Computed values

Formula, Space group, System, Method, Remark, Result
rhombohedral NiSnF6, R-3, "In replacing Sn (In_Sn), substitution level 1/4", DFT-r2SCAN, -, cell parameter a 5.075 angstrom; unit cell dimension c 13.81 angstrom; ⟨d⟩ from the doped site to its 6 NNs 2.077 angstrom; atomic volume change ΔΩ/Ω0 -0.230 %
rhombohedral MgSc2Au4In(11-20) surface, R-3m, d_slab = 4.7 Å, DFT-HSE06, doubtful: it includes the strain energy of another functional's geometry, surface formation energy 1.03 J/m^2
monoclinic HfZrTiN3, P2/m, "neutral Zr-on-Ti antisite (Zr_Ti) (site 2 of 2), 24-atom supercell, elemental reference states", DFT-r2SCAN, -, formation enthalpy -0.04 eV
BaGaSbF, P4/nmm, "(101) surface, 8.3 Å film", r2SCAN+SOC, -, surface formation energy 0.33 J/m^2
Gd3AlO6, Cmc21, "neutral Al vacancy, 40-atom cell", PBE0, doubtful, calculated max. energy gap near EF 3.534 eV; calculated HOMO-LUMO energy gap ΔEHL 0.154 eV; net spin magnetic moment per cell 81 μB; maximum local spin moment 6.929 μB
monoclinic Al3B3P4As2, Cm, "Cd replacing Al (Cd_Al) (site 1 of 3), substitution level 1/6", DFT-HSE06, -, energy of substitution 1.72 eV
trigonal ZrMoS4, P-3m1, "neutral S vacancy (V_S) (site 3 of 4), 48 atoms per supercell", DFT (LDA), -, average DOS within approximately ±0.4 eV of the Fermi level 0.321 states/eV per atom
tetragonal Sc2ZrCo3(110) surface, P4/mmm, d_slab = 8.8 Å, DFT-PBEsol, -, average DOS within approximately ±0.2 eV of the Fermi level 0.736 states/eV per atom; maximum local spin moment 0.000 μB